[DFT-PBEsol] orthorhombic ordered Sn0.375Si0.125Ge0.5 (Pmm2) (remark: without LO-TO splitting): highest optical phonon frequency at Γ = 343 cm^-1